Simulation summary

## hexagonal PtTl₂ in P6₃/mmc
r2SCAN results
G: 3 GPa
E: 9 GPa

## tetragonal Cu₃Ga₂Al₂(001) surface in P4/mmm
r2SCAN results
work function: 4.67 eV

## monoclinic Zn₂Al₂Se₅ in P2₁
HSEsol results
theoretical smallest direct gap: 3.04 eV
theoretical density: 4.57 g/cm³
decomposition energy (negative if stable): 29 meV/atom

## rhombohedral Ba₃UO₆(112̄0) surface in R3̄
r2SCAN+rVV10 results
remark: perhaps lowered by a distortion
surface formation energy: 0.79 J m⁻²

## monoclinic K₈Zn₄Ge₄O₁₅(O₂) in P2₁
r2SCAN results
self-trapping energy EST of a hole: 1.41 eV
self-trapped hole level depth: 2.92 eV

## monoclinic MoSb₁₁As₁₂Te₃₆ in Pm
r2SCAN+rVV10 results
net magnetization: 0.00 μB per atom

## tetragonal TlAg₂InS₄ in I4̄
r2SCAN+rVV10 results
ΔEf: -0.38 eV/atom

## monoclinic Ag₂HgTiO₄ in P2/c
HSE06 results
theoretical smallest direct gap: 2.31 eV
theoretical band gap including spin-orbit coupling: 2.23 eV
theoretical density: 7.40 g/cm³
decomposition energy (negative if stable): 67 meV/atom